First-principles data

harmonic transition-state theory on r²SCAN+rVV10//rev-vdW-DF2 run on SiH3OC(CH3)(CHC(CH3)(O))* → SiH2OC(CH3)(CHC(CH3)(O))* + H* on Pt(111) (remark: the same calculation in rev-vdW-DF2 missed its lab check on barriers; a lower, chelated state may have been missed; it probably has a faster way to split; the saddle is mainly another motion than the bond's breaking) finished: log10 of the forward rate coefficient in s⁻¹ at 200 °C = 12.6, log10 of the forward rate coefficient in s⁻¹ at 300 °C = 12.5, log10 of the forward rate coefficient in s⁻¹ at 400 °C = 12.5
harmonic transition-state theory on RPBE//rev-vdW-DF2 run on CH3C(C)O* → CH2C(C)O* + H* on Mo(321) finished: log10 of the forward rate coefficient in s⁻¹ at 200 °C = 6.5, log10 of the forward rate coefficient in s⁻¹ at 300 °C = 7.6, log10 of the forward rate coefficient in s⁻¹ at 400 °C = 8.4, common logarithm of the rate constant of the back reaction in s⁻¹ per site, at 300 °C and unit coverages = 7.4
harmonic transition-state theory on rev-vdW-DF2 run on AlH2Cl* → AlHCl* + H* on Al/Rh-terminated RhAl(110) (remark: this method missed its lab check on barriers; an earlier saddle may be higher) finished: log10 of the forward rate coefficient in s⁻¹ at 200 °C = 13.0, log10 of the forward rate coefficient in s⁻¹ at 300 °C = 13.0, log10 of the forward rate coefficient in s⁻¹ at 400 °C = 13.0, reactive sticking coefficient at 300 °C (log10) = 0.0
harmonic transition-state theory on optB88-vdW//rev-vdW-DF2 run on reaction Ti(CH3)Cl3* + Si* → Ti(CH3)Cl2* + SiCl* on Si-terminated C54-TiSi2(111) (remark: the same calculation in rev-vdW-DF2 missed its lab check on barriers; the surface itself rearranges; the barrier may be too low, as DFT didn't follow the whole path) finished: log10 k_fwd (s⁻¹ per site, unit coverages) at 200 °C = 6.3, log10 k_fwd (s⁻¹ per site, unit coverages) at 300 °C = 7.4, log10 k_fwd (s⁻¹ per site, unit coverages) at 400 °C = 8.1
harmonic transition-state theory on optB88-vdW//rev-vdW-DF2 run on splitting of CH3C(CH)NCHC* into CH3C(CH)N* and CHC* on the CoSi2(111) surface with silicon as the outermost layer (remark: the same calculation in rev-vdW-DF2 missed its lab check on barriers) finished: log10 of the forward rate coefficient in s⁻¹ at 200 °C = 0.5, log10 of the forward rate coefficient in s⁻¹ at 300 °C = 3.0, log10 of the forward rate coefficient in s⁻¹ at 400 °C = 4.7, common logarithm of the rate constant of the back reaction in s⁻¹ per site, at 300 °C and unit coverages = 4.1
harmonic transition-state theory on r²SCAN+rVV10//rev-vdW-DF2 run on HCOOH* → CHOH* + O* on Ru(0001) (remark: the same calculation in rev-vdW-DF2 missed its lab check on barriers) finished: log10 of the forward rate coefficient in s⁻¹ at 200 °C = 6.4, log10 of the forward rate coefficient in s⁻¹ at 300 °C = 7.3, log10 of the forward rate coefficient in s⁻¹ at 400 °C = 8.0, common logarithm of the rate constant of the back reaction in s⁻¹ per site, at 300 °C and unit coverages = 1.5, reactive sticking coefficient at 300 °C (log10) = -0.6
harmonic transition-state theory on rev-vdW-DF2 run on SiF3N(CH3)2_ads → SiF2N(CH3)2_ads + F_ads on silicon-terminated NiSi2(111) (remark: this method missed its lab check on barriers; DFT didn't follow the whole path) finished: log10 of the forward rate coefficient in s⁻¹ at 200 °C = 4.9, log10 of the forward rate coefficient in s⁻¹ at 300 °C = 5.9, log10 of the forward rate coefficient in s⁻¹ at 400 °C = 6.6, common logarithm of the rate constant of the back reaction in s⁻¹ per site, at 300 °C and unit coverages = 3.5, reactive sticking coefficient at 300 °C (log10) = -7.1
harmonic transition-state theory on rev-vdW-DF2 run on dissociation of adsorbed SiH3F into SiH3* and F* on Si-terminated t-MoSi2(112) (tetragonal) (remark: this method missed its lab check on barriers) finished: log10 of the forward rate coefficient in s⁻¹ at 200 °C = 4.8, log10 of the forward rate coefficient in s⁻¹ at 300 °C = 6.0, log10 of the forward rate coefficient in s⁻¹ at 400 °C = 6.8, common logarithm of the rate constant of the back reaction in s⁻¹ per site, at 300 °C and unit coverages = -3.5, reactive sticking coefficient at 300 °C (log10) = -6.6
harmonic transition-state theory on r²SCAN+rVV10//rev-vdW-DF2 run on reaction Ti(N(CH3)2)3(Cp)* → Ti(cyclo[CCHCHCHCH])(N(CH3)2)3* + H* on Al-terminated Al3Ti(110) (remark: the same calculation in rev-vdW-DF2 missed its lab check on barriers) finished: log10 of the forward rate coefficient in s⁻¹ at 200 °C = 2.2, log10 of the forward rate coefficient in s⁻¹ at 300 °C = 4.0, log10 of the forward rate coefficient in s⁻¹ at 400 °C = 5.3, common logarithm of the rate constant of the back reaction in s⁻¹ per site, at 300 °C and unit coverages = 3.4, reactive sticking coefficient at 300 °C (log10) = -6.5
harmonic transition-state theory on RPBE//rev-vdW-DF2 run on the reaction CCHCHCHCCHCH2CO* → CCHCHCHCCCH2CO* + H* on Rh(211) finished: log10 of the forward rate coefficient in s⁻¹ at 200 °C = 7.5, log10 of the forward rate coefficient in s⁻¹ at 300 °C = 8.5, log10 of the forward rate coefficient in s⁻¹ at 400 °C = 9.3, common logarithm of the rate constant of the back reaction in s⁻¹ per site, at 300 °C and unit coverages = 6.9
harmonic transition-state theory on r²SCAN+rVV10//rev-vdW-DF2 run on NH3 + O → NH2 + OH reaction with all species adsorbed on Al/Ni-terminated NiAl(110) (remark: the same calculation in rev-vdW-DF2 missed its lab check on barriers) finished: log10 k_fwd (s⁻¹ per site, unit coverages) at 200 °C = 4.3, log10 k_fwd (s⁻¹ per site, unit coverages) at 300 °C = 5.6, log10 k_fwd (s⁻¹ per site, unit coverages) at 400 °C = 6.5, common logarithm of the rate constant of the back reaction in s⁻¹ per site, at 300 °C and unit coverages = 10.5
harmonic transition-state theory on RPBE//rev-vdW-DF2 run on NH3 + F → NH2 + HF reaction with all species adsorbed on Ir(111) (remark: a lower minimum lies just before the saddle) finished: log10 k_fwd (s⁻¹ per site, unit coverages) at 200 °C = 6.1, log10 k_fwd (s⁻¹ per site, unit coverages) at 300 °C = 7.3, log10 k_fwd (s⁻¹ per site, unit coverages) at 400 °C = 8.2